Simulation summary

transition-state theory on ωB97M-V//r2SCAN+rVV10 gives the reaction Ru(tmm)(CO)3 → RuC7H6O3* (in which the surface's O-H bond parts; Ru(tmm)(CO)3 = tricarbonyl(trimethylenemethane)ruthenium) at a full inhibitor layer of (dimethylamino)trimethylsilane (bound by SiMe3(NMe2) + H* → SiC3H9* + C2H7N; 3.1 per nm²), less one molecule per cell, on hydroxylated monoclinic HfO2(-111), with 2.3 terminal OH and 2.3 bridging OH per nm² (1.31 nm² cell, gas at 10 Pa) (remark: not checked against measurements; the reference layer relaxed to a lower form; with estimated vibrations) an Arrhenius Ea of the reaction from the adsorbed state at 250 °C of 1.09 eV, a log10 k_fwd (k_fwd in s⁻¹, adsorbed reactant) at 250 °C of 2.6, a log10 of the reverse rate constant in s⁻¹ at 250 °C of 4.6 and a log10 of the one-way (forward) rate per site in s⁻¹ at 250 °C, with no reverse reaction of -6.1.